Computed values

Crystal, Symmetry, Case, Theory, Remark, Result
amorphous InGaO_x (In/Ga = 3/1), -, "In atom (bonded to 7 O; to 6 O without the defect; 3.76 Å from the defect) at an O vacancy (charge 0; the missing O was bonded to 2 In and 2 Ga; nearest metals Ga at 1.5 Å, Ga at 1.7 Å, In at 2.5 Å, In at 2.7 Å and In at 3.6 Å)", r2SCAN meta-GGA, "such values missed their lab check, which had only other elements; a learned potential made the glass", ¹¹⁵In nuclear quadrupole coupling constant (C_Q) 159 MHz; η_Q 0.83
amorphous InGaZnO_x (In/Ga/Zn molar ratio 5/1/6), -, "O atom (bonded to 3 In and 1 Ga; 3.58 Å from the defect) at an O vacancy holding two H (charge 0; as two H on metals; the missing O was bonded to 1 In and 2 Zn; nearest metals Zn at 1.9 Å, In at 2.1 Å, Zn at 2.1 Å, Zn at 2.8 Å and Zn at 3.0 Å)", r2SCAN meta-GGA, not checked against measurements; a learned potential made the glass; includes a lasting rearrangement of the glass; with the core hole its sign may differ, initial-state O 1s core-level shift (CLS) from the mean O binding energy in the defect-free film 0.16 eV; defect-induced initial-state shift in the O 1s binding energy of the same atom -0.02 eV
Ru(0001) (clean), -, "band of the bend of NH bonded to three Ru (mixed with the in-plane vibration of H bonded to three Ru; 2 modes per cell) at the reacting site after the step NH2* → NH* + H* (earlier: NH2 is adsorbed alone), cell area 1.0 nm²", rev-vdW-DF2, not checked against measurements; the product may have lower forms, IR intensity per cell with the field normal to the surface 0.0 km/mol
rutile SnO2, -, "Ga_Sn-Zn_Sn associate, charge -2, spin 1/2, about Cs symmetry, nucleus: Sn with 6 O at 1.99 to 2.14 Å, 2.14 Å from the atom with the most spin", r2SCAN on HSE06 geometries, -, ∫(ρ↑ − ρ↓) dV over the atom's Voronoi cell -0.007 electrons
amorphous InGaO_x (In/Ga = 1/2), -, "O atom (bonded to 3 In at 2.03 to 2.14 Å), quenched, defect-free, sample ID 7", LAK on r2SCAN geometries, such values missed their lab check; a learned potential made the glass, nuclear quadrupole coupling constant C_Q of ¹⁷O 4.24 MHz
P on Si's site with added H near the interface of Si4O5N2 on Si(001), -, 7.7 Å into the Si from interface 1, HSE06 hybrid DFT, one site in one model; not checked against measurements, "passivation energy E_pass vs. molecular H2 (E_F = E_v + E_g/2 of Si, exothermic if negative) 1.07 eV"
gas-phase abstraction Ru(cymene)(chd) + OH → Ru(cyclo[CH2CHCHCHCHCH])(cymene) + H2O, -, "chd: 1,3-cyclohexadiene, cymene: p-cymene", ωB97X-D3(BJ), -, "entropy of activation at 298 K with respect to the free reactants (doublet channel, 1 bar standard state) -132.2 J/(mol K); ΔZPE‡ (doublet, relative to separated reactants) 1.3 kJ mol⁻¹"
the aqueous cleavage of the Si-N bond of Si(NH2)3-NH2 (a cluster model of silicon nitride) by HF2⁻, -, "2 further explicit waters, etchant at 1 mol/L, associative path", DLPNO-CCSD(T)/CBS//B3LYP-D4 plus ωB97M-V/SMD solvation, this method missed its lab check; the change with temperature is unreliable; ωB97M-V's Si-N barriers are far below those from measured etch rates, log10 of the reaction rate per bond in 1/s from the Eyring equation at 80 °C with 1 M etchant 4.4
clean GaN(0001) with a 2×2 Ga-adatom reconstruction, -, "reaction SiH2Cl2(g) → SiH2Cl* + Cl* (dissociative adsorption; SiH2Cl goes to the Ga adatom and Cl to the Ga rest atom) at an adatom and the nearest rest atom (bare Ga and bare Ga), 1.05 nm² surface cell", HSE06-D3(BJ)//r2SCAN+rVV10, r2SCAN+rVV10 missed its lab check on barriers, "activation energy from the adsorbed state 0.05 eV; energy of the transition state above the separated reactants -0.79 eV; energetic span δE, max(E_j − E_i) with state j after state i 0.05 eV"
hafnon (HfSiO4), -, "Si_Hf-Si_Hf associate, charge +3, spin 3/2, about C1 symmetry, nucleus: O with 1 Si at 1.70 Å and 1 Hf at 2.36 Å, with the most spin", r2SCAN on HSE06 geometries, in a test radical the isotropic part was over 25% off the all-electron value, isotropic hyperfine interaction with the oxygen-17 nucleus -30.5 MHz; anisotropic ¹⁷O hyperfine coupling constant b (A∥ = a + 2b) -40.5 MHz
Mo(CO)6 adsorbed on bare hexagonal La2O3(0001), -, "coverage 0.83 per nm², intact", rev-vdW-DF2//r2SCAN+rVV10, not checked against measurements; a bond of the surface opens, adsorption energy E_ads (negative = exothermic) -0.71 eV
interstitial O in amorphous In-Ga-Zn oxide (In:Ga:Zn = 3:1:1), -, mean over 3 sites with 2 In + 1 Ga + 1 Zn around the defect's anion, HSE06 hybrid DFT, a learned potential made the glass; not checked against measurements; it may sooner change its charge at most sites; a lower hop is often missed, "lowest single-hop barrier (charge -2, the spare oxide ion moves on) 0.66 eV"
amorphous InZnO_x (In/Zn = 1/1), -, "O atom (neighbours Zn at 2.02 Å (which has 5 O), In at 2.17 Å (5 O), In at 2.18 Å (5 O), Zn at 2.29 Å (4 O); 2.66 Å from the defect) at an O vacancy (charge 0; the missing O was bonded to 2 In and 2 Zn; nearest metals In at 1.7 Å, In at 2.0 Å, Zn at 2.1 Å, Zn at 2.5 Å and In at 3.6 Å)", LAK with a full core hole on r2SCAN geometries, such values missed their lab check; a learned potential made the glass, O K-edge onset energy relative to that of the same atom in the defect-free cell -0.12 eV; O K-edge XAS spectral centroid relative to that of the same atom in the absence of the defect -0.18 eV
vapor-phase ligand metathesis of WH(O)2Cl with AlH3 giving WH2(O)2 and AlH2Cl, -, -, PW6B95-D3(BJ)//ωB97X-D3(BJ), not checked against measurements, relative enthalpy ΔH of the singlet TS in step 2 of 2 at 298 K (separated reactants as zero) -124.6 kJ mol⁻¹
WC, P-6m2, "interstitial N, most stable site, N takes a site of C and pushes that atom out, N next to 1 C, host C displaced off the lattice sites, N taken from NH3 with release of H2", r2SCAN+rVV10 on rescaled r2SCAN geometries, not checked against measurements, energy of solution ΔE_sol (ZPE not included) 4.80 eV; E_sol incl. r2SCAN ZPE 4.45 eV
"ZrO2 (polar orthorhombic, No. 29) doped with Sc on 3.12% of cation sites and H on 1.56% of anion sites", -, "zero stress, one Zr31ScO63H SQS supercell, best unconstrained minimum-energy path found for switching 32 f.u.", DFT (PBEsol), not checked against measurements; its saddle is one of uniform reversal, polarization switching barrier 40.0 meV per formula unit
N diffusion into the W(110) surface, -, "adsorbed nitrogen at 10.5 atoms per nm² (6 per cell), only the most loosely bound atom below the surface, moving from its most favorable site at most 2.15 Å deep to the most favorable one between 2.15 and 4.3 Å deep", BEEF-vdW + harmonic transition-state theory on rescaled rev-vdW-DF2 geometries and vibrations, not checked against measurements, log₁₀ rate constant (s⁻¹) at 200 °C -8.9; log₁₀ rate constant (s⁻¹) at 300 °C -5.1; log₁₀ rate constant (s⁻¹) at 400 °C -2.4
Sn-O bond breaking by HF2⁻(aq) in SnO2 modeled as a Sn(OH)3-OSn(OH)3 cluster, -, "4 additional explicit H₂O, etchant at 1 mol L⁻¹, path starting with binding of the new group at the metal center", PBE0-D3(BJ)/SMD//B3LYP-D4, "this method missed its lab check; the metal has fewer neighbors than in many solids, so may react far more easily than its film; the metal may hold too few waters; ωB97M-V's barriers on metals are below measured ones; forms with a further bridge, which can be much lower, were left out", Gibbs free energy barrier at 25 °C (largest rise from the reactants or any preceding minimum) 49.5 kJ mol⁻¹; log10 of the reaction rate per bond in 1/s from the Eyring equation at 25 °C with 1 M etchant 4.1
amorphous InGaO_x (In/Ga = 2/1), -, "H atom (neighbours Ga at 1.86 Å (which has 4 O), In at 1.89 Å (6 O); nearest O at 2.55 and 2.62 Å) at an O vacancy holding one H (charge -1; as H on metal; the missing O was bonded to 2 In and 1 Ga; nearest metals Ga at 1.9 Å, In at 2.1 Å, In at 2.3 Å, In at 3.2 Å and Ga at 3.3 Å)", LAK on r2SCAN geometries, "such values missed their lab check, which had only other elements; a learned potential made the glass; metals trap two of the electrons, and in HSE06 such forms are almost never as stable as charge +1", ²H quadrupolar coupling constant (C_Q) 0.060 MHz; η_Q 0.22
tetragonal GeO2, -, Ir_Ge defect, HSE06 hybrid DFT, -, full width at half maximum of the emission band at room temperature for electron capture at charge +1 0.63 eV
"4H-SiC(000-1), with one H on each top C atom, after adsorbing 4.1 H per nm²", -, "removal of one surface atom as CH4(g), 0.98 nm² cell", rev-vdW-DF2//r2SCAN+rVV10, "not checked against measurements; a rebuilt layer, which a real surface needn't reach; an upper bound; on the hexagonally stacked one of this polytype's two terraces", "removal energy at the easiest site found, with any ligands taken from the surface 1.90 eV"
"OH- and H-passivated Si(100)-2×1 (one of each per dimer, OH lining one side of the row and H the other)", -, "N atom (in a molecule with no bond to the surface; bonded to 2 N; accepting an H bond from O) of intact adsorbed benzotriazole, adsorption density 0.85 nm⁻²", r2SCAN on r2SCAN+rVV10 geometries, "the surface is metastable, as it has a lower form; less sure, as electrons probably drifted into a level that the hole pulls down", atoms-in-molecules (AIM) charge on N with the core vacancy present and its charge counted -0.37 e; adsorbate Bader electron gain in the core-hole state (overstates charge transfer) 0.11
"fluorinated MgO(111), with 13.1 bridging F per nm²", -, "recoil ejection of Mg from the surface, Mg launched straight out along the surface normal, E_recoil = 16.58 eV, 3×Mg-O + 3×Mg-F bonds, 0.96 Å under the highest atom, A = 0.91 nm², T = 0 K, one run", r2SCAN molecular dynamics, -, height of the Mg atom above its initial position at 37.94 fs 3.58 Å; height of the Mg atom above its initial position at 45.22 fs 4.02 Å; height of the Mg atom above its initial position at 55.34 fs 4.55 Å; height of the Mg atom above its initial position at 66.87 fs 5.09 Å; height of the Mg atom above its initial position at 77.29 fs 5.53 Å
cubic In2O3, -, "Bi_In defect, charge +1, spin 1/2, on the In site with 6 O at a mean 2.19 Å, about C2 symmetry, nucleus: In with 6 O at 2.12 to 2.26 Å, 3.42 Å from the atom with the most spin, mean of 2 alike", r2SCAN on HSE06 geometries, "the sign means little, as η is near 1", C_Q(¹¹⁵In) -80.6 MHz
non-crystalline HfO2 layer over a non-crystalline Al2O3 underlayer, -, Hf atom (bonded to 1 H at 1.90 Å and 7 O at 2.00 to 2.73 Å; bonded to the added H; 1.1 Å into the amorphous HfO2 from the interface) at interstitial H (charge -1; 0.2 Å into the amorphous HfO2 from the interface) in a stack, PBEsol ΔSCF on HSE06 geometries, atoms' shifts narrowly missed their lab check; one small model of the interface; includes a wider rearrangement of the stack; the frozen core made Hf's shifts 21% too large in test molecules, Hf 4f CLS vs. the same atom with the defect absent -0.58 eV; initial-state Hf 4f binding energy shift relative to the same atom in the defect-free structure -0.53 eV; final-state component of the Hf 4f CLS vs. the same atom in the defect-free cell -0.05 eV
reaction Si2H6* → SiH3SiH2* + H* on Si-terminated MnP-type RhSi(011) (axes b < a < c) precovered with 4.4 PF3 per nm², -, surface cell area 1.58 nm², rev-vdW-DF2, not checked against measurements; an adsorbed state may be short-lived, ΔE_r (each adsorbed species calculated separately) -0.36 eV
TiBr4* dissociation into TiBr3* and Br* on Al-terminated Al3Ti(110) with 17.1 preadsorbed H atoms per nm², -, surface cell area 1.4 nm², harmonic transition-state theory on RPBE//rev-vdW-DF2, "the layer rearranges into a higher form than its reference, and a lower one may exist; the search may have missed a lower arrangement of the layer; any barrier to entering the layer is left out; may be too fast, as any rise to the separated fragments isn't counted", "log10 of the reactive uptake coefficient at 300 °C, excluding site blocking by the layer -9.0"
Ir, Fm-3m, "randomly placed Pd atoms on Ir sites, 2.9 per 100 lattice sites", DFT (PBEsol), -, crystal density 22.3 g/cm³; volumetric strain with respect to the ideal crystal with an equal number of sites (error bar of at least 0.5 percentage points) 0.1 %
amorphous InGaZnO_x (In/Ga/Zn molar ratio 4/1/1), -, "In atom (bonded to 5 O and 1 H; to 6 O without the defect; 1.84 Å from the defect) at interstitial H (charge -1; as H on metal; nearest metals Zn at 1.8 Å, In at 1.8 Å, Zn at 3.2 Å, Ga at 3.4 Å and Ga at 3.7 Å)", LAK on r2SCAN geometries, "such values missed their lab check, which had only other elements; a learned potential made the glass; usually not the lowest form at this charge; includes a lasting rearrangement of the glass", ¹¹⁵In nuclear quadrupole coupling constant (C_Q) 192 MHz
amorphous InZnO_x (In/Zn = 5/1), -, "O atom (neighbours In at 2.10 Å (which has 5 O), In at 2.11 Å (6 O), In at 2.14 Å (5 O), In at 2.34 Å (6 O); 2.11 Å from the defect) at an O vacancy (charge +2; the missing O was bonded to 4 In; nearest metals In at 2.1 Å, In at 2.4 Å, In at 2.6 Å, In at 3.1 Å and In at 3.1 Å)", LAK ΔSCF on r2SCAN geometries, "not checked against measurements; a learned potential made the glass; without the cell's charged background, about 0.2 eV higher per unit of positive charge", oxygen 1s core-level binding energy minus its mean value in the film without defects 0.74 eV
bismuth interstitial in amorphous La2O3, -, "total cell charge +3, mean over cells of the lowest-energy site", r2SCAN meta-GGA, this method missed its lab check; a learned potential made the glass, d_NN of Bi 2.08 Å
MoC, No. 187, "solute Hf atoms, chemical potentials bounded by the elemental phases or spontaneous vacancy formation, competing compounds not considered", r2SCAN meta-GGA, this method missed its lab check, "activation energy for Mo-vacancy-mediated diffusion at equilibrium under Mo-rich conditions, referenced to the most stable site 8.54 eV; Q (V_Mo mechanism, equilibrium, C-rich, from the most stable site) 8.11 eV"